Simulation summary

Crystal, System, Theory, Remark, Result
monoclinic Ga₂O₃, "vacant O site (Vac_O), at the O site with 3 Ga neighbors (average distance 1.91 Å), spin moment 0 μB in the +2 charge state and 1 μB in the +1 charge state, with the +2 charge state in a metastable structure", DFT-HSE06, one charge is never the lowest (negative U); the host also self-traps holes; such energies were too low in their lab check, "photon energy of vertical emission on hole capture at charge +1, if radiative 1.31 eV"
w-AlN, "vacant N site (Vac_N), total spin moment of 0 μB in the -1 charge state and 1 μB in the -2 charge state", HISS, the spin is unsure; this method missed its lab check, E(−1/−2) - E_VBM 5.97 eV; E_CBM - E(−1/−2) 0.65 eV
Ruddlesden-Popper Sr2TiO4, "(001) film clamped to the lattice of SrMoO3, space group Fmm2, the ideal Ruddlesden-Popper cell's axes a ≤ b", r2SCAN+rVV10, "this method missed its lab check; functionals disagree on how polar it is; the cell is polar, so this may be a frozen ferroelectric's response; r2SCAN+rVV10 missed a lab check of how strain shifts anatase's soft mode", soft-mode frequency along the a axis 41 cm^-1; frequency of the soft mode polarized along b 41 cm^-1; soft-mode frequency along the c axis 221 cm^-1; fraction of the a-axis ionic permittivity due to the soft mode 0.67; fraction of the b-axis ionic permittivity due to the soft mode 0.67; soft-mode share of the c-axis lattice permittivity 0.30
"As dangling bond backed by one As atom, one Ga atom and one In atom near the Al₂O₃ interface with the As-terminated (001) face of In₀.₅Ga₀.₅As", "1.4 Å into the In0.5Ga0.5As from interface 2, the lower As-terminated (001) face of In0.5Ga0.5As against Al2O3, total charge 0, reaction: among the atoms of As• + HCl, a step that breaks As-H and forms As-H", RPBE, one path at one site in one model; not checked against measurements, "reaction energy, ΔE -0.14 eV"
a-Si₃N₄ with an areal density of 4.3 per nm² for NH₂ and 4.3 per nm² for NH, "reaction N-H* + HfCp2Cl2 → N-Hf(C5H5)Cl2* + CpH (HfCp2Cl2 = dichlorobis(cyclopentadienyl)hafnium), 1.16 nm² supercell", HSE06-D3(BJ)//r2SCAN+rVV10, r2SCAN+rVV10 missed its lab check on barriers; a higher saddle may lie on the way; its edge-sharing tetrahedra may be unusually reactive; one patch of a glass that a learned potential made; the adsorbed and transition states count from slightly different forms of the surface; the slab has a lower form, ΔE‡ (from the adsorbed state) 1.75 eV
bare α-Al2O3(1-102), surface Al atom (bonded to 5 O; 0.4 Å below the surface's top heavy atom; one of 10 alike), PBEsol ΔSCF on r2SCAN+rVV10 geometries, -, EB(Al 2p3/2) − EB(substrate Al 2p3/2) 0.40 eV
PbTiO₃(001) thin-film capacitor (polar tetragonal P4mm phase) with Ir-terminated IrAl(001) electrodes at zero bias (short circuit), "16 cation planes thick, ending in TiO2 below and PbO above, CsCl-type IrAl strained to fit the film, abrupt single-domain model, polarized toward the top interface, planes counted from the interface that the polarization points away from", r2SCAN+rVV10, not checked against measurements; the electrode is strained by up to 8.3%, "polar cation–anion offset (out of plane, cation plane no. 1) 0.32 Å; polar cation–anion offset (out of plane, cation plane no. 2) 0.45 Å; polar cation–anion offset (out of plane, cation plane no. 3) 0.34 Å; polar cation–anion offset (out of plane, cation plane no. 4) 0.47 Å; polar cation–anion offset (out of plane, cation plane no. 5) 0.34 Å; polar cation–anion offset (out of plane, cation plane no. 6) 0.48 Å"
isolated neutral Al–Ir atom pair, "lowest electronic state found, head-on collision, vs. center-of-mass energy", scalar-relativistic Hartree-Fock, "not checked against measurements; lacks spin-orbit coupling, which matters here", turning-point distance for a collision energy of 1 eV 1.847 Å; turning-point distance for a collision energy of 3 eV 1.735 Å; turning-point distance for a collision energy of 10 eV 1.537 Å; turning-point distance for a collision energy of 30 eV 1.302 Å; turning-point distance for a collision energy of 100 eV 1.032 Å
surface reaction W(CH₃)₂(CH)_ads → W(CH₃)₂_ads + CH_ads over W(110), -, harmonic transition-state theory on RPBE//rev-vdW-DF2, "the saddle has no imaginary mode on a rigid slab; the barrier may be too low, as DFT didn't follow the whole path", "log10 of the forward rate constant in s⁻¹ at 200 °C 6.8; log10 of the forward rate constant in s⁻¹ at 300 °C 7.8; log10 of the forward rate constant in s⁻¹ at 400 °C 8.4; log10 kb (s⁻¹ per site, unit coverages) at 300 °C 5.4"
hydroxylated (001) face of anatase-phase TiO₂ bearing 4.7 terminal OH groups per square nanometer, "Mo atom (in ClMoO2; bonded to 2 O and Cl, and to 2 O of the surface) of the adsorbed product of the step O-H* + MoO2Cl2 → O-MoO2Cl* + HCl, adsorbate coverage of 0.78 per nm²", HSE06 ΔSCF on r2SCAN+rVV10 geometries, "its lab check passed, but had no case like this; the real surface's full reconstruction is left out; its calibration, in a metal, may not carry over; the product may have lower forms; less sure, as electrons probably drifted into a level that the hole pulls down; functionals disagree widely; less sure for a transition metal in a compound", "Mo 3d5/2 binding energy (referenced to the vacuum level of the adsorbate-free surface, calibrated to one measured line) 239.03 eV"
rutile SnO₂, Ti in an interstitial position (Tiᵢ), DFT-HSE06, a lower state may be missing; this method missed its lab check on levels, "zero-phonon line (ZPL) for hole capture at q = +3 1.93 eV; reorganization energy for hole capture by the q = +3 defect 1.11 eV; ⟨ħω⟩ (h⁺ capture, initial q = +3) 70 meV; lower bound to the Huang-Rhys S factor for hole capture at a centre in charge state +3 15.8; classical barrier height Eb for nonradiative h⁺ capture at q = +3 0.15 eV; Eem (radiative h⁺ capture, initial charge +3) 0.82 eV"
reaction of SnCl₂ with HCOOH to form Sn(HCOO)Cl and HCl in the gas phase, -, ωB97X-D3(BJ), -, "ΔSr(T = 298 K, P = 1 bar) -24.9 J/(mol K); zero-point energy difference (products minus reactants) -11.4 kJ/mol"
pristine Cu(100), "ordered monolayer of the carboxylic acid C13H26O2 (R-COOH → RCOO* + ½ H2, R = dodecyl), 1-molecule cell, 3.94 molecules/nm²", optB88-vdW on rev-vdW-DF2 geometries, not checked against measurements; noisy by about 0.05 eV, work function of the unfunctionalized surface 4.84 eV
bismuth ad-atom on a single freestanding sheet of 2H-phase WSe₂, -, dielectric-dependent range-separated hybrid r2SCAN, such values missed their lab check, E(+1/0) - E_VBM 0.42 eV; E_CBM - E(+1/0) 2.16 eV; (+1/0) charge transition level relative to the vacuum level -5.35 eV; E(0/−1) - E_VBM 2.63 eV; E_CBM - E(0/−1) -0.05 eV; (0/-1) charge transition level relative to the vacuum level -3.14 eV
gaseous bis(1-dimethylamino-2-methyl-2-propoxo)nickel (Ni(dmamp)2), "C atom (bonded to 3 H and N; one of 4 alike), isolated molecule", HSE06 ΔSCF on r2SCAN+rVV10 geometries, "its lab check passed, but lacked some of these elements", "C 1s CEBE (vs. vacuum, calibrated to one measured line) 291.08 eV; C 1s BE shift from C with 4 bonded H neighbors in CH₄ vapor 0.24 eV"
"NiSi(010) (clean surface, Pnma indexing, b = shortest axis)", "surface Ni atom (bonded to 4 Si, and to Cl of the adsorbate; 0.2 Å above the adsorbate-free surface's top heavy atom; one of 2 alike) beside intact adsorbed SiH2Cl2, adsorbate coverage of 0.89 per nm²", r2SCAN on r2SCAN+rVV10 geometries, "the thin slab distorts; the surface is metastable, as it has a lower form; at best metastable, as a reacted form is lower", "net Bader charge of the nickel atom in the ground state -0.31 e; QTAIM charge of Ni in the presence of the core hole, including the hole's charge 0.05 e; range (max − min) of Ni 2p3/2 shifts over like atoms in the initial-state approximation 0.08 eV"